When BiSbTe2Se [R-3m] is calculated with r²SCAN+D4, the atomic volume is 32.1 Å³ per atom.

We ran HSE06 on manganese fluoride (MnF) [R-3m, no. 166] and found that its calculated minimum vertical gap between the valence and conduction bands is 2.31 eV and its mass per unit volume is 4.00 g cm⁻³.